Calculated properties

CuAl (C2/m, #12), antisite Al on the Cu sublattice (Al$_\text{Cu}$), Wyckoff position 2a of Cu, monoclinic cell with β = 125° by r2SCAN meta-GGA -> relaxation volume (240-site supercell) 7.0 Å³, distance from the defect atom to the nearest Cu atom 2.50 Å
silicon (100) surface in the 2×1 reconstruction with one chlorine atom bonded to each dimer atom, O atom (in C7H6O; bonded to C, and to Si of the surface) of reacted benzaldehyde (inserted into a surface Si-Si bond), adsorbate coverage of 0.85 per nm² by r²SCAN ΔSCF on r²SCAN+rVV10 geometries (remark: not checked against measurements; other products may be lower) -> core-level O 1s binding-energy shift (relative to O bonded to C in gaseous benzaldehyde) -0.12 eV, initial-state part of the O 1s shift (relative to O bonded to C in gaseous benzaldehyde) 1.77 eV, final-state (screening) part of the O 1s shift (relative to O bonded to C in gaseous benzaldehyde) -1.89 eV
Ge in place of one Al atom in the top plane of the Al-terminated θ-CuAl2(001) surface by rev-vdW-DF2 (remark: this method missed its lab check on pure metals) -> substitution energy (Ge taken from solid Ge, Al returned to solid Al) 0.07 eV
gaseous NiF2⁺, quartet, cation of: nickel difluoride by ωB97X-D3(BJ) -> zero-point energy 0.119 eV
H at an interstitial site in a-Ga$_2$O$_3$, sample average, E$_F$ set to the CBM, μ = ½E(H$_2$) by HISS (remark: a learned potential made the glass; not checked against measurements) -> formation energy at the most stable site (charge +1) 0.10 eV, formation energy at the most stable site (charge -1, counting only the hydride at -1) -0.31 eV
Ti(NMe2)4 adsorbed on β-Si3N4(0001) with 6.0 NH2 and 6.0 NH per nm², associative (non-dissociative) adsorption at 0.67 nm⁻² by ωB97M-V//r²SCAN+rVV10 (remark: not checked against measurements) -> adsorption energy (negative if bound) -0.91 eV
P impurity at the Σ5 (210)[001] symmetric tilt grain boundary in face-centered cubic Cu, areal solute density 1/0.86 nm⁻² by r2SCAN meta-GGA (remark: only its sign was checked against measurements) -> Rice-Wang change in the work of separation per solute atom (negative if embrittling) (solute at its most stable site on either fracture surface) -0.70 eV, change in the work of separation per area (solute at its most stable site on either fracture surface) -0.13 J/m²
hydrogenated amorphous silicon carbonitride (SiCN:H) with 21% H (modelled as Si46N32C26H28), one H2 molecule, at one cell's lowest site, centred 2.34 Å from the nearest atom of the undisturbed glass, closest contact H to H 2.17 Å by rev-vdW-DF2 on r²SCAN+rVV10 geometries (remark: not checked against measurements; the glass is a bond-switching model; for the intact gas, which may also react with the glass) -> solution energy (from the free gas, negative if bound) -0.10 eV
a-SiO$_2$ with a surface OH coverage of 4.1 per nm², 1,3-diisopropylimidazol-2-ylidene adsorbed, surface cell area 1.45 nm², p = 10 Pa by transition-state theory on r²SCAN+rVV10 (remark: not checked against measurements; one patch of a glass that a learned potential made; the slab has a lower form) -> log10 of the equilibrium fractional coverage by the intact molecule, ignoring reactions (250 °C) -0.1
Ru(0001) with one hcp-bound O atom per four top-layer Ru atoms (2×2 periodicity), surface Ru atom (bonded to 9 Ru, and to N of the adsorbate; 1.1 Å below the adsorbate-free surface's top heavy atom) beside intact adsorbed NMe3, adsorbate coverage of 0.99 per nm² by r²SCAN+rVV10 -> shortest bond length Ru-Ru 2.63 Å, longest bond length Ru-Ru 2.71 Å, bond length Ru-N (to the adsorbate) 2.41 Å
zincblende BP (F$\bar{4}$3m, #216), Cr interstitial (Cr$_\text{i}$), neutral charge state, defect density 1×10²⁰ cm⁻³ by HSE06 (partly with r²SCAN force constants) + T-matrix and Boltzmann transport (remark: the same calculation in r2SCAN missed its lab check; from a small supercell, whose images affect the defect strongly) -> mean phonon-defect scattering rate (1.5 THz) 0.13 ns⁻¹, mean phonon-defect scattering rate (2 THz) 0.43 ns⁻¹, mean phonon-defect scattering rate (3 THz) 2.5 ns⁻¹, mean phonon-defect scattering rate (4 THz) 9.5 ns⁻¹, mean phonon-defect scattering rate (6 THz) 110 ns⁻¹, mean phonon-defect scattering rate (8 THz) 220 ns⁻¹
surface step cyclo[CCHCHCHCHCH]* → cyclo[CCCHCHCHCH]* + H* on the Ru/Si-terminated CsCl-type RuSi(110) surface by rev-vdW-DF2 (remark: not checked against measurements) -> reaction energy (each species adsorbed separately) 0.55 eV
H/NiSi(010) (coverage 14.2 atoms nm⁻², clean starting surface, Pnma cell with b shortest), removal of one surface atom as Ni(g), 1.13 nm² slab cell by RPBE//r²SCAN+rVV10 (remark: not checked against measurements; a rebuilt layer, which a real surface needn't reach; an upper bound; the starting surface has a lower form) -> removal energy (at the easiest site found, with any ligands taken from the surface) 5.17 eV
monoclinic (P21/c) ZrO2 with Mg on 3.12% of the cation sites and compensating vacancies on 1.56% of the O sites, clamped to the polar phase's (001) plane at -1% biaxial strain, in its own lowest orientation, one quasi-random Zr31MgO63 cell by HSE06 on r²SCAN+rVV10 geometries (remark: not checked against measurements) -> energy relative to the polar Pca21 film -48.8 meV per formula unit
a-TiO$_2$ with a surface OH coverage of 4.1 per nm², tetrakis(dimethylamido)hafnium adsorbed on a full inhibitor layer of (dimethylamino)trimethylsilane (bound by SiMe3(NMe2) + H* → SiC3H9* + C2H7N; 3.4 per nm²), less one molecule per cell,, in-plane cell area 1.46 nm² by transition-state theory on HSE06-D3(BJ)//r²SCAN+rVV10 (remark: not checked against measurements; one patch of a glass that a learned potential made; with estimated vibrations) -> Arrhenius activation energy of molecular desorption (250 °C) 0.85 eV, log10 of the rate constant of molecular desorption in s⁻¹ (150 °C) 8.9, log10 of the rate constant of molecular desorption in s⁻¹ (250 °C) 10.9, log10 of the rate constant of molecular desorption in s⁻¹ (350 °C) 12.2
N2 adsorbed on Al/Ir-terminated IrAl(110) by rev-vdW-DF2 (remark: this method missed its lab check on binding energies) -> harmonic free energy of adsorption at 10 Pa (200 °C) 0.52 eV, harmonic free energy of adsorption at 10 Pa (300 °C) 0.75 eV, harmonic free energy of adsorption at 10 Pa (400 °C) 0.97 eV
Ca/W co-substituted Pca2₁ Hf$_{0.5}$Zr$_{0.5}$O$_2$ (Ca on 6.25% of cation sites, W on 6.25% of cation sites), fully relaxed, single Hf$_{14}$Zr$_{14}$Ca$_2$W$_2$O$_{64}$ SQS by DFT (PBEsol) -> mean static permittivity (at fixed strain) 25.8, static permittivity along the long axis a (at fixed strain) 22.4, static permittivity along b (at fixed strain) 28.5, static permittivity along the polar axis c (at fixed strain) 26.3
scandium-doped wurtzite AlN (25% of cation sites), (0001) film, +3% epitaxial strain, one Al$_{36}$Sc$_{12}$N$_{48}$ SQS supercell by r²SCAN+rVV10 -> mean Born effective charge of Al (perpendicular to c) 2.62 e, mean Born effective charge of Al (along c) 2.81 e, mean Born effective charge of Sc (perpendicular to c) 2.95 e, mean Born effective charge of Sc (along c) 3.37 e, mean Born effective charge of N (perpendicular to c) -2.70 e, mean Born effective charge of N (along c) -2.95 e
metathesis reaction TiI4 + Al(CH3)2Cl → TiClI3 + Al(CH3)2I in the gas phase by collision-limit rate theory on CCSD(T)//ωB97X-D3(BJ) (remark: not checked against measurements; no saddle was found, and the real rate may be far lower) -> log10 of an upper bound on the rate constant in cm³ molecule⁻¹ s⁻¹ (100 °C, high-pressure limit) -10.2, log10 of an upper bound on the rate constant in cm³ molecule⁻¹ s⁻¹ (200 °C, high-pressure limit) -9.9, log10 of an upper bound on the rate constant in cm³ molecule⁻¹ s⁻¹ (300 °C, high-pressure limit) -9.8, log10 of an upper bound on the rate constant in cm³ molecule⁻¹ s⁻¹ (400 °C, high-pressure limit) -9.7
initially bare AlN(10-10), after adsorbing 4.3 F per nm², 0.93 nm² cell by rev-vdW-DF2//r²SCAN+rVV10 (remark: a rebuilt layer, which a real surface needn't reach) -> shift of the vacuum level from the unmodified surface (against the potential deep in the slab) 1.66 eV
isolated system of one neutral carbon atom and one neutral hafnium atom, lowest electronic state obtained, classical binary collision, repulsive part of the potential only, carbon on hafnium at rest, incident energy in the lab frame by scalar-relativistic r²SCAN (remark: not checked against measurements) -> nuclear stopping cross section (at 107 eV) 32.2 eV Å², nuclear stopping cross section (at 320 eV) 58.7 eV Å², nuclear stopping cross section (at 1067 eV) 97.5 eV Å², nuclear stopping cross section (at 3202 eV) 137 eV Å²
monoclinic HfO$_2$($\bar{1}$11) hydroxylated to 2.3 bridged and 2.3 terminal OH groups/nm², intact adsorbed EtCOOH, adsorbate coverage of 0.76 per nm² by r²SCAN on r²SCAN+rVV10 geometries (remark: at best metastable, as a reacted form is lower) -> shift of the vacuum level by the adsorbate (relative to the adsorbate-free surface) -0.40 eV
Y2Rh3Ge (R-3m), r2SCAN structure by PBEsol + Boltzmann transport with a constant relaxation time (remark: the same calculation in r2SCAN missed its lab check on Hall coefficients for a constant mean free path; so anisotropic that a polycrystal's value can lie far from the mean) -> ordinary weak-field Hall coefficient at 295 K (negative if electron-like) (field along a) -1.49 ×10⁻¹⁰ m³/C, ordinary weak-field Hall coefficient at 295 K (negative if electron-like) (field along c) 3.37 ×10⁻¹⁰ m³/C, ordinary weak-field Hall coefficient at 295 K (negative if electron-like) (averaged over directions) 0.129 ×10⁻¹⁰ m³/C
gaseous SnF3⁺, singlet, cation of: tin trifluoride by ωB97X-D3(BJ) -> Sn-F distance (center to ligand) 1.838 Å, F-Sn-F angle 120 degrees
Cu$_2$O(100) with 5.6×10¹⁴ cm⁻² bridging OH (copper native oxide model), reaction [C6H6N]* + MoCl5 → Cl* + [C6H6N]MoCl4 at a full inhibitor layer of aniline (bound by aniline + OH* → C6H6N* + H2O; 4.2 per nm²), less one molecule per cell,, surface cell area 1.43 nm², p = 10 Pa by transition-state theory on optB88-vdW//r²SCAN+rVV10 (remark: not checked against measurements; a structure isn't fully relaxed; from a constrained structure, not a true saddle; the adsorbed precursor is ionized, so this holds only at about one per cell; with estimated vibrations) -> log10 of the net rate per site in s⁻¹, ignoring competing reactions (250 °C) -3.3, log10 of the net rate per site in s⁻¹, ignoring competing reactions (400 °C) -0.2, log10 of the net rate per site in s⁻¹, ignoring competing reactions (550 °C) 0.1
an O vacancy in a stack of amorphous HfO2 between W(110) electrodes with 6.2 more O per nm², 3.6 Å from the electrode's outer plane at interface 2, in the amorphous HfO2, at a site bonded to 4 Hf, 8.8×10¹³ per cm² by LAK (remark: one site in one model; not checked against measurements) -> formation energy at the electrode's Fermi level (against O2 molecules) 6.36 eV, scavenging energy to move this site's O into the electrode (negative if favourable) (between the electrode's inner atoms) 6.84 eV, energy to move this site's O to the nearer interface (negative if favourable) 2.09 eV
zincblende Ge$_{0.5}$Si$_{0.5}$ (F$\bar{4}$3m, #216), Ag substituting for Ge (Ag$_\text{Ge}$) by DD-RSH-CAM (remark: a charge may not be stable) -> lowest stable charge -2 e
wurtzite Zn$_{0.67}$Mg$_{0.33}$O:Y with 4.17% cation-site substitution and 2.08% of cation sites vacant for charge compensation, σ = 0, Zn$_{29}$Mg$_{16}$Y$_2$O$_{48}$ SQS (one configuration), lowest path found for P reversal of 48 f.u., no constraint on the path by HSE06 on r²SCAN+rVV10 geometries (remark: not checked against measurements) -> switching barrier 39.9 meV per formula unit
amorphous In-Zn oxide (In:Zn = 1:3), O atom (bonded to 2 In and 2 Zn; 3.28 Å from the defect) at an O vacancy (charge +2; the missing O was bonded to 3 In and 1 Zn; nearest metals Zn at 1.7 Å, In at 2.6 Å, In at 2.7 Å, In at 2.8 Å and Zn at 3.2 Å) by LAK on r²SCAN geometries (remark: such values missed their lab check; a learned potential made the glass; includes a lasting rearrangement of the glass; the sign means little, as η is near 1) -> quadrupole coupling C_Q of ¹⁷O -2.10 MHz
fcc Ir Σ3 (44$\bar{5}$)/($\bar{2}$$\bar{2}$7) [1$\bar{1}$0] asymmetric tilt grain boundary by DFT (PBEsol) (remark: not checked against measurements) -> work of separation 4.87 J/m²
amorphous InGaZnO4, O atom (bonded to 2 Ga and 2 Zn; 3.86 Å from the defect) at an O vacancy holding one H (charge +1; as H on metal; the missing O was bonded to 1 In, 2 Ga and 1 Zn; nearest metals Ga at 1.8 Å, Zn at 2.1 Å, In at 2.3 Å, Ga at 2.3 Å and Ga at 3.4 Å) by r2SCAN meta-GGA (remark: not checked against measurements; a learned potential made the glass; without the cell's charged background, about 0.2 eV higher per unit of positive charge; with the core hole its sign may differ) -> initial-state O 1s binding-energy shift (relative to its element's mean in the defect-free film) 0.69 eV, initial-state O 1s binding-energy shift (relative to the same atom without the defect) 0.12 eV
gas-phase reaction Mo(iPrCp)2H2 + H2 → Mo(iPrCp)H3 + iPrCpH by r²SCAN-D4//PBE0-D3(BJ) (remark: not checked against measurements; a ground state's spin is unsure) -> reaction enthalpy at 298 K 314.9 kJ/mol